Computed values

BaCaSn2O6 (P4/mmm) was studied in r²SCAN (remark: doubtful), where its directionally averaged hole effective mass (harmonic mean) equals 1.039 mₑ. Within LDA, cubic Be1 Mg3 S4 (P-43m, No. 215) is found to have a directionally averaged hole effective mass (harmonic mean) of 0.698 mₑ.